PBE0-D3(BJ) predicts that the gas-phase reaction Ir(iPr-amd)(chd) + H2 → IrH(chd) + HiPr-amd (chd: 1,3-cyclohexadiene, iPr-amd: N,N'-diisopropylacetamidinato) (remark: not checked against measurements; the saddle lies below the separated products; oxidative addition wasn't searched) has an activation enthalpy at 298 K (one step, from separated reactants) of 39.0 kJ/mol and an activation entropy at 298 K and 1 bar (one step, from separated reactants) of -133 J/(mol K).
PBE0-D3(BJ) gives the gas-phase reaction Y(OiPr)3 + H2O → Y(OH)(OiPr)2 + iPrOH (remark: not checked against measurements; the saddle lies below the separated products; the reactants first form a complex; the barrier from the reactants' complex may be much higher) an activation enthalpy at 298 K (one step, from separated reactants) of -84.8 kJ/mol and an activation entropy at 298 K and 1 bar (one step, from separated reactants) of -175 J/(mol K).
ωB97M-V//PBE0-D3(BJ) predicts that the gas-phase reaction NbMe5 + NH3 → NbMe4(NH2) + CH4 (remark: not checked against measurements; the barrier from the reactants' complex may be much higher) has an activation enthalpy at 298 K (one step, from separated reactants) of 44.0 kJ/mol, a Gibbs energy of activation at 298 K and 1 bar (one step, from separated reactants) of 94 kJ/mol, a Gibbs energy of activation at 500 K and 1 bar (one step, from separated reactants) of 127 kJ/mol and a Gibbs energy of activation at 700 K and 1 bar (one step, from separated reactants) of 158 kJ/mol.
PBE0-D3(BJ) gives the gas-phase reaction SiHCl3 + NH3 → SiCl3(NH2) + H2 (remark: not checked against measurements; the barrier from the reactants' complex may be much higher) an activation enthalpy at 298 K (one step, from separated reactants) of 138.6 kJ/mol and an activation entropy at 298 K and 1 bar (one step, from separated reactants) of -143 J/(mol K).
r²SCAN-D4//PBE0-D3(BJ) predicts that the gas-phase reaction MoOF4 + NH3 → MoOF3(NH2) + HF (remark: not checked against measurements; the barrier from the reactants' complex may be much higher) has an activation enthalpy at 298 K (one step, from separated reactants) of 73.5 kJ/mol.
ωB97M(2)//PBE0-D3(BJ) predicts that the gas-phase reaction Si(CH3)3(OC(CH3)(CHC(CH3)(O))) → Si(CH3)3(OH) + CH3C(O)CHCCH2 (remark: the same calculation in ωB97M-V missed its lab check on main-group barriers) has an activation enthalpy at 298 K (one step) of 310.0 kJ/mol.
ωB97M(2)//PBE0-D3(BJ) predicts that the gas-phase reaction AlH2Cp → AlH + CpH (remark: the same calculation in ωB97M-V missed its lab check on main-group barriers; a bond opens before this saddle, over an unknown barrier) has an activation enthalpy at 298 K (one step) of 214.0 kJ/mol.
ωB97M-V//PBE0-D3(BJ) gives the gas-phase reaction MgEt2 + NH3 → MgEt(NH2) + C2H6 (remark: not checked against measurements; the barrier from the reactants' complex may be much higher) an activation enthalpy at 298 K (one step, from separated reactants) of 8.0 kJ/mol, a Gibbs energy of activation at 298 K and 1 bar (one step, from separated reactants) of 51 kJ/mol, a Gibbs energy of activation at 500 K and 1 bar (one step, from separated reactants) of 81 kJ/mol and a Gibbs energy of activation at 700 K and 1 bar (one step, from separated reactants) of 111 kJ/mol.
CCSD(T)//PBE0-D3(BJ) gives the gas-phase reaction Al(C2H5)I2 → AlHI2 + C2H4 (remark: the same calculation in ωB97M-V missed its lab check on main-group barriers) an activation enthalpy at 298 K (one step) of 149.1 kJ/mol.
ωB97M(2)//PBE0-D3(BJ) gives the gas-phase reaction Ru(EtCp)Et(CO)2 + H2 → Ru(EtCp)H(CO)2 + C2H6 (remark: not checked against measurements; oxidative addition wasn't searched) an activation enthalpy at 298 K (one step, from separated reactants) of 206.5 kJ/mol.
PW6B95-D3(BJ)//ωB97X-D3(BJ) predicts that the reaction ZrCl₄(g) + SiHCl₃(g) → Zr(SiCl₃)Cl₃(g) + HCl(g) (remark: not checked against measurements; the saddle lies below the separated products) has an activation enthalpy at 298 K (from separated reactants, singlet path) of 180.1 kJ/mol.
RPBE//PBE0-D3(BJ) gives the gas-phase reaction Zr(CH3)2Cp2 → Zr(CH2)Cp2 + CH4 (remark: the same calculation in ωB97M-V missed its lab check on main-group barriers) an activation enthalpy at 298 K (one step) of 141.8 kJ/mol.
ωB97M(2)//PBE0-D3(BJ) predicts that the gas-phase reaction WO(NMe2)4 → W(O)H(NMe2)3 + MeN=CH2 (remark: not checked against measurements) has an activation enthalpy at 298 K (one step) of 152.6 kJ/mol.
ωB97M-V//ωB97X-D3(BJ) predicts that gas-phase ligand exchange between MoO₂Br₂ and Zn(C₂H₅)₂ to form MoO₂(C₂H₅)Br and Zn(C₂H₅)Br (remark: not checked against measurements) has an activation enthalpy at 298 K (from separated reactants, singlet path) of 3.9 kJ/mol.
ωB97M(2)//PBE0-D3(BJ) gives the gas-phase reaction Zr(OtBu)4 + HF → ZrF(OtBu)3 + tBuOH (remark: not checked against measurements; the saddle lies below the separated products; the reactants first form a complex; the barrier from the reactants' complex may be much higher) an activation enthalpy at 298 K (one step, from separated reactants) of -44.1 kJ/mol.
rev-vdW-DF2//PBE0-D3(BJ) predicts that the gas-phase reaction SiH3OH → SiH2O + H2 (remark: the same calculation in ωB97M-V missed its lab check on main-group barriers) has an activation enthalpy at 298 K (one step) of 240.5 kJ/mol.
r²SCAN-D4//ωB97X-D3(BJ) predicts that the reaction of NbBr₅ with HCl to form NbBr₄Cl and HBr in the gas phase (remark: the same calculation in ωB97M-V missed its lab check on activation energies) has an activation enthalpy at 298 K (from separated reactants, singlet path) of 7.1 kJ/mol.
ωB97M-V//ωB97X-D3(BJ) gives the vapor-phase conversion of WF₆ to W(CH₃N(CH₃)NH)F₅ by protonolysis with (CH₃)₂NNH₂ (byproduct HF) (remark: this method missed its lab check on activation energies) an activation enthalpy at 298 K (from separated reactants, singlet path) of 63.5 kJ/mol.
PW6B95-D3(BJ)//ωB97X-D3(BJ) gives the gas-phase protolysis TiCpCl3 + CH3OH → Ti(CH3O)CpCl2 + HCl (remark: the same calculation in ωB97M-V missed its lab check on activation energies) an activation enthalpy at 298 K (from separated reactants, singlet path) of 33.9 kJ/mol.
PW6B95-D3(BJ)//ωB97X-D3(BJ) gives the gas-phase protolysis Cu(acac)2 + N2H4 → Cu(NH2NH)(acac) + Hacac (Hacac: acetylacetone (enol), acac: acetylacetonate) (remark: the same calculation in ωB97M-V missed its lab check on activation energies; the saddle lies below the separated products) an activation enthalpy at 298 K (from separated reactants, doublet path) of 52.3 kJ/mol.
PBE0-D3(BJ) predicts that the gas-phase reaction SiEt4 + HF → SiEt3F + C2H6 (remark: not checked against measurements; the barrier from the reactants' complex may be much higher) has an activation enthalpy at 298 K (one step, from separated reactants) of 140.9 kJ/mol and an activation entropy at 298 K and 1 bar (one step, from separated reactants) of -141 J/(mol K).
ωB97M-V//ωB97X-D3(BJ) gives the gas-phase addition of NH₃ to CrO₂Cl₂ to form CrO(NH₂)(OH)Cl₂ (remark: not checked against measurements) an activation enthalpy at 298 K (from separated reactants, singlet path) of 143.6 kJ/mol.
PBE0-D3(BJ)//ωB97X-D3(BJ) gives the gas-phase ligand exchange MoF6 + Al(CH3)3 → Mo(CH3)F5 + Al(CH3)2F (remark: not checked against measurements) an activation enthalpy at 298 K (from separated reactants, singlet path) of 1.1 kJ/mol.
ωB97M-V//PBE0-D3(BJ) gives the gas-phase reaction GeCl4 + NH3 → GeCl3(NH2) + HCl (remark: not checked against measurements; the barrier from the reactants' complex may be much higher) an activation enthalpy at 298 K (one step, from separated reactants) of 67.8 kJ/mol, a Gibbs energy of activation at 298 K and 1 bar (one step, from separated reactants) of 110 kJ/mol, a Gibbs energy of activation at 500 K and 1 bar (one step, from separated reactants) of 139 kJ/mol and a Gibbs energy of activation at 700 K and 1 bar (one step, from separated reactants) of 169 kJ/mol.